DFT results

MACE-MPA-0 (machine-learned potential) run on trigonal ordered In0.5Ga0.5N [P3m1], -3% uniaxial strain parallel to [1-100] finished: energy relative to the unstrained cell = 6.241 meV/atom, uniaxial stress, positive in tension = -4.847 GPa
GGA-PBE run on tetragonal Mn6IrNiN2 [P4/mmm] finished: density of states within about 0.2 eV of the Fermi level = 1.152 states/eV per atom